Task: estimate the DFT-PBEsol result for NiB (P63/mmc) (+2% biaxial strain in the (0001) plane).
Answer: density of states within about 0.2 eV of the Fermi level 0.554 states/eV per atom, mean Fermi velocity 3.746 10⁵ m/s, energy relative to the unstrained cell 5.739 meV/atom and mean in-plane stress, positive in tension 5.470 GPa

Task: estimate the rSCAN result for NiW (P4/mmm).
Answer: volume 13.1 Å³/atom